Computed values

Calculations on MoPdSe4 (P21/c) with HSE06 hybrid DFT (remark: doubtful: the cell and its end members may not have kept one structure) yield a formation energy referenced to the Pa-3 phases of PdSe2 and MoSe2 of 35.23 meV per atom.